* clean Mo(110) surface versus an a-SiO₂ surface with 4.1 OH groups per nm², initial uptake of tricarbonyl(cycloheptatriene)molybdenum after the inhibitor 3-hexyne (100 Pa; a layer with a one-molecule gap in each cell wherever it stays), under 10 Pa of precursor: transition-state theory on r2SCAN+rVV10 (no better than guessing on published processes) (remark: this method missed its lab check on sticking probabilities; first steps on ideal surfaces, not a film's selectivity; one patch of a glass that a learned potential made; the limits are for a further step that takes 1 s or no time; the slab has a lower form; this approach missed its lab check on selectivity; uptake on Mo(110) is rough; uptake on SiO2 may be too low) lower estimate of log10 of the relative uptake rate, Mo(110) vs. SiO₂, at T = 250 °C 5.8, lower estimate of log10 of the relative uptake rate, Mo(110) vs. SiO₂, at T = 350 °C 5.7, upper estimate of log10 of the uptake rate on Mo(110) relative to SiO₂ at 250 °C 8.5, upper estimate of log10 of the uptake rate on Mo(110) relative to SiO₂ at 350 °C 10.0